Within rev-vdW-DF2//r2SCAN+rVV10, the reaction Mo(CO)6 → Mo(CO)5* + CO at a full inhibitor layer of butyltrihydroxysilane (bound by Si(nBu)(OH)3 + NH2* → SiC4H11O3* + NH3; 3.4 per nm²), less one molecule per cell, on a-Si3N4 with 4.3 NH2/nm² and 4.3 NH/nm² (1.16 nm² supercell) (remark: not checked against measurements; its edge-sharing tetrahedra may be unusually reactive; one patch of a glass that a learned potential made; the reference layer relaxed to a lower form; the slab has a lower form) is found to have a ΔE_rxn (separated reactants → adsorbed products) of 0.99 eV and a reaction energy including product desorption, relative to the separated reactants of 0.78 eV.

A Zn atom (bonded to 4 O; 3.94 Å from the defect) (the higher in shift of 2 such) at an O vacancy holding two H (charge +2; as one H on metal and a hydroxyl; the missing O was bonded to 2 In and 2 Zn; nearest metals Zn at 2.0 Å, In at 2.1 Å, In at 2.6 Å, Zn at 3.0 Å and Zn at 3.0 Å) in amorphous InZnO_x (In/Zn = 1/2) was studied in r2SCAN (remark: not checked against measurements; a learned potential made the glass; without the cell's charged background, about 0.2 eV higher per unit of positive charge; with the core hole its sign may differ), where its initial-state chemical shift of the Zn 1s binding energy from its mean in the defect-free film equals 0.35 eV and its initial-state Zn 1s core-level binding energy shift relative to the same atom in the defect-free structure equals 0.00 eV.

Within rev-vdW-DF2, a parallel bilayer of Bi2Se3 on InSe sliding from AbbA BcAbC to AbbA CaBcA stacking (stacking listed bottom to top, anions in uppercase, layers strained to a common in-plane lattice constant) (remark: not checked against measurements; sensitive to the choice of valence shells) is found to have an interlayer binding energy (in AbbA CaBcA stacking) of 17.43 meV/Å², a sliding barrier (out of AbbA CaBcA stacking) of 24.86 meV per unit cell, a sliding barrier per area (out of AbbA CaBcA stacking) of 1.713 meV/Å², a sliding barrier (out of AbbA BcAbC stacking) of 20.76 meV per unit cell and a peak interlayer shear stress (out of AbbA CaBcA stacking) of 358 MPa.

An In atom (bonded to 5 O; to 4 O without the defect; 2.82 Å from the defect) at an O vacancy holding one H (charge +1; as H on metal; the missing O was bonded to 2 In and 2 Zn; nearest metals Zn at 1.7 Å, In at 2.3 Å, Zn at 2.4 Å, In at 2.8 Å and Zn at 4.3 Å) in reduced-density amorphous InGaZnO4 (ρ = 5.24 g cm⁻³) was studied in LAK on r2SCAN geometries (remark: such values missed their lab check, which had only other elements; a learned potential made the glass; includes a lasting rearrangement of the glass; the sign means little, as η is near 1), where its ¹¹⁵In nuclear quadrupole coupling constant (C_Q) equals 228 MHz.

gaseous Nb(SH)3 (name: tris(sulfanyl)niobium) was studied in binary-encounter-Bethe (BEB) theory on Hartree-Fock orbitals with an ωB97M-V threshold (remark: not checked against measurements; Hartree-Fock's electronic state may differ from DFT's), where its total electron ionization cross section at 8 eV equals 0.0147 Å², its total electron ionization cross section at 10 eV equals 0.261 Å², its total electron ionization cross section at 12 eV equals 1.26 Å², its total electron ionization cross section at 15 eV equals 3.87 Å², its total electron ionization cross section at 20 eV equals 8.11 Å² and its total electron ionization cross section at 30 eV equals 13.0 Å².

the gas-phase dissociative ionization e⁻ + SiH2(OEt) → SiH2 + OEt⁺ (rearranged) + 2 e⁻ was studied in PBE0-D3(BJ)//ωB97X-D3(BJ) (remark: not checked against measurements), where its thermochemical onset at 0 K equals 10.11 eV.

Within r2SCAN, a complex of the C interstitial and the H interstitial in diamond cubic silicon (total spin moment of 0 μB in the +1 charge state and 1 μB in the 0 charge state) (remark: such energies were too low in their lab check) is found to have a photon energy of vertical emission on electron capture at charge +1, if radiative of 0.38 eV, a Franck-Condon photoionization energy for electron release from charge 0 of 0.63 eV, a photon energy of vertical emission on hole capture at charge 0, if radiative of 0.15 eV and a vertical excitation energy from the VBM to the defect level, initial charge state +1 of 0.39 eV.

La-doped tetragonal (P42/nmc) HfO2 with La on 12.5% of cation sites and compensating vacancies on 3.12% of O sites (epitaxially strained to the (001) plane of the polar phase at -2% biaxial strain, in its own lowest-energy orientation, single Hf28La4O62 SQS) was studied in r2SCAN (remark: the same calculation in r2SCAN+rVV10 missed its lab check; the tetragonal cell is distorted, and is tetragonal only on average), where its ⟨ε^S⟩, static relative permittivity equals 29.9, its out-of-plane static k value at fixed strain (4-fold axis perpendicular to the film plane) equals 20.5, its smallest principal value of εr^S (static) equals 20.4, its intermediate principal static dielectric constant (strain-clamped) equals 27.9 and its highest principal static relative permittivity at constant strain equals 41.4.

Within r2SCAN+rVV10, a free-standing (112) slab of tetragonal (P42/nmc) Hf0.5Zr0.5O2 with 8 cation layers (planes indexed in a 3.6 × 3.6 × 5.2 Å lattice, alternating hafnium and zirconium planes, 2 F replacing oxygen at each of 2 site(s) per 37 Å² per face) (remark: not checked against measurements) is found to have a mean bond distance for surface fluorine with 1 nearest-neighbour cation of 1.89 Å, a mean QTAIM charge of surface fluorine bonded to 1 cation of -0.67 e, a mean surface M–(μ_2-F) bond distance of 2.15 Å, a ⟨q_Bader⟩ of surface F_2c of -0.76 e, a mean surface M–(μ_3-O) bond distance of 2.06 Å and a ⟨q_Bader⟩ of surface O_3c of -1.30 e.

Within harmonic transition-state theory on r2SCAN+rVV10//rev-vdW-DF2, acac* + O* → CH3C(O)CHC(CH2)O* + OH* on the Pt(111) surface (acac: acetylacetonate) (remark: the same calculation in rev-vdW-DF2 missed its lab check on barriers; the barrier may be too low, as DFT didn't follow the whole path) is found to have a log10 of the forward reaction rate per site in s⁻¹ at unit coverages and 200 °C of 3.6, a log10 of the forward reaction rate per site in s⁻¹ at unit coverages and 300 °C of 5.3, a log10 of the forward reaction rate per site in s⁻¹ at unit coverages and 400 °C of 6.4 and a log10 of the reverse rate coefficient in s⁻¹ per surface site at 300 °C, for unit coverages of the reacting species of 2.4.

ZrSi2-type hafnium digermanide (r²SCAN geometry, c < a < b setting) was studied in PBEsol + Boltzmann transport with a constant relaxation time (remark: the same calculation in r2SCAN missed its lab check on Hall coefficients for a constant mean free path; so anisotropic that a polycrystal's value can lie far from the mean), where its ordinary low-field Hall coefficient RH for B ∥ a at 295 K (negative for electrons) equals -22.3 ×10⁻¹⁰ m³/C, its ordinary Hall effect (OHE) coefficient in a weak b-axis magnetic field at 295 K (negative for electrons) equals -3.33 ×10⁻¹⁰ m³/C, its 295 K low-field ordinary Hall coefficient (B along c, electrons negative, holes positive) equals -24.7 ×10⁻¹⁰ m³/C and its directional mean of the ordinary Hall coefficient for ωcτ ≪ 1 at 295 K (RH < 0 for electrons) equals -16.8 ×10⁻¹⁰ m³/C.

Within r2SCAN, an In atom (bonded to 5 O and 1 H; to 6 O without the defect; 2.15 Å from the defect) at an O vacancy holding two H (charge 0; as two H on metals; the missing O was bonded to 4 In; nearest metals In at 1.9 Å, In at 2.2 Å, In at 2.4 Å, In at 2.4 Å and Ga at 3.4 Å) in non-crystalline In–Ga–Zn oxide with [In]:[Ga]:[Zn] = 3:1:2 (remark: not checked against measurements; a learned potential made the glass; with the core hole its sign may differ) is found to have an initial-state chemical shift of the In 1s binding energy from its mean in the defect-free film of 0.34 eV and an initial-state In 1s core-level binding energy shift relative to the same atom in the defect-free structure of 0.12 eV.

A Si atom (bonded to 2 O at 1.63 to 1.66 Å and 2 Ge at 2.33 to 2.42 Å; 0.5 Å into the Si0.75Ge0.25 from the Si0.75Ge0.25/SiO2 interface at the channel's lower face) in a stack of HfO2/SiO2/strained-Si0.75Ge0.25(001) stack (Si in-plane lattice parameter) was studied in HSE06 ΔSCF (remark: atoms' shifts narrowly missed their lab check; one small model of the interface; the alloy is an ordered stand-in; the frozen core made Si's shifts 12% too large in test molecules), where its Si 2p core-level shift with respect to the mean binding energy in the Si0.75Ge0.25 interior equals 1.87 eV.

The reaction YCl* + F* + SiCl4(g) → YCl2* + SiFCl3(g) at a top Y atom (originally bonded to 3 O and 3 F) on fluorinated Y2O3(111) surface of the bixbyite phase at a F coverage of 3.1 nm⁻² (1.94 nm² surface cell) was studied in rev-vdW-DF2//r2SCAN+rVV10 (remark: not checked against measurements; a state may be metastable), where its reaction energy for uptake of the ligand equals -0.38 eV.

Within PBE0-D3(BJ)//ωB97X-D3(BJ), the gas-phase EI fragmentation Mo(CF3)Cl5 + e⁻ → [Mo(CF3)Cl4]⁺ (rearrangement ion) + Cl + 2e⁻ (remark: not checked against measurements) is found to have a thermochemical onset at 0 K of 9.72 eV.

Within r2SCAN, ruthenium metal (Ru) in P63/mmc (shear plane (10-10), shear direction [0001], remaining stresses zero) is found to have a separation of the neighboring ruthenium atoms pulled apart most when sheared to 14% strain of 2.927 Å, a separation of the neighboring ruthenium atoms pulled apart most when sheared to 14.9% strain of 2.960 Å, a separation of the neighboring ruthenium atoms pulled apart most when sheared to 15.8% strain of 3.009 Å and a separation of the neighboring ruthenium atoms pulled apart most when sheared to 17.5% strain of 3.124 Å.

Within HSE06 ΔSCF on r2SCAN+rVV10 geometries, an N atom (in C9H24HfN3; bonded to 2 C and Hf, and to Al of the surface; one of 2 alike) of the adsorbed product of the step Hf(NEtMe)4 → Hf(NEtMe)3* + NEtMe* on bare alpha-Al2O3 (0001) (adsorbate coverage of 0.73 per nm²) (remark: not checked against measurements; the product may have lower forms) is found to have a XPS chemical shift of N 1s referenced to N bonded to 2 C and one Hf in TEMAHf vapor of 0.81 eV.

anion dissociation (OsCl3⁻ → OsCl2 + Cl⁻, gas phase) was studied in ωB97M-V//ωB97X-D3(BJ) (remark: not checked against measurements), where its dissociation energy (T = 0 K) equals 2.44 eV.

gaseous NiCl2(cod) (cod: 1,5-cyclooctadiene) was studied in ωB97M-V//PBE0-D3(BJ) (remark: a ground state's spin is unsure), where its singlet–triplet energy difference E(S) − E(T) equals 58.1 kJ/mol.

the aqueous cleavage of the Si-O bond of Si(OSiH3)3-OH (a cluster model of SiO2) by H2PO4⁻ (3 further explicit waters, etchant at 1 mol/L, associative path) was studied in ωB97M-V/C-PCM//B3LYP-D4 (remark: this method missed its lab check), where its ΔGRC relative to isolated reactants (T = 25 °C) equals 13.9 kJ/mol, its ΔG of TS1 for Si-O bond formation at 25 °C with respect to the separate reactants equals 42.6 kJ/mol, its Gibbs energy of the addition intermediate at 25 °C measured from the isolated reactants equals 30.9 kJ/mol, its ΔG_TS2 (Si-O breaking + H transfer, T = 25 °C, relative to the free reactants) equals 47.3 kJ/mol and its relative free energy of the product complex (PC) at 25 °C, with the sum of the isolated reactants set to zero equals 15.8 kJ/mol.

Within RPBE//r2SCAN+rVV10, the reaction Cl* + H* → HCl(g) (recombinative desorption) at an atom of a step's edge and the lower terrace's nearest (C-Cl and Si-H) on 4H-SiC(0001) with single-bilayer steps and hydrogen passivation everywhere but the reaction site (2.62 nm² surface cell) (remark: not checked against measurements) is found to have a reaction energy ΔEr to the isolated products of 1.84 eV, a reaction energy ΔE before by-product desorption, products adsorbed of 1.90 eV and an energy of desorption of the gaseous product of -0.06 eV.

Within LDA, polar orthorhombic (Pca21) Hf0.5Zr0.5O2 with Sc on 6.25% of the cation sites and compensating vacancies on 1.56% of the O sites (Hf15Zr15Sc2O63 SQS (one configuration), (111) film strained biaxially by -3%, collective polarization reversal with role reversal of polar and spacer layers) (remark: the same calculation in r2SCAN+rVV10 missed its lab check; real films switch at far lower fields) is found to have a homogeneous-switching coercive field from the path's steepest slope, forward of 11.4 MV/cm and an intrinsic Ec from the steepest slope of the path (backward) of 8.8 MV/cm.

a 3-atom Ag cluster on monolayer WS2 (unreacted with the surface) was studied in r2SCAN+rVV10 (remark: this method missed its lab check), where its energy of the heaped or upright form less the flat-lying form equals -0.25 eV.

Within ωB97M-V//ωB97X-D3(BJ), the gas-phase ion-pair formation e⁻ + Si(NH2)(OMe)2 → Si(OMe)2⁺ + NH2⁻ + e⁻ (remark: not checked against measurements) is found to have a thermochemical onset at 0 K of 10.22 eV.